DFT results

When NH₃ (one molecule) on free-standing 1H-MoS₂ monolayer with a V_MoS6 defect is calculated with rev-vdW-DF2 on r2SCAN+rVV10 geometries (remark: r2SCAN+rVV10 missed its lab check on the few such cases measured; the empty opening is metastable; the gas bonds to the opening on its way, and may stay there; the molecule can also react with the sheet; partly strain, at r2SCAN+rVV10's lattice constant; only a gas that has settled in a well meets a barrier), the permeation TS energy (gas-phase reference) is -1.12 eV.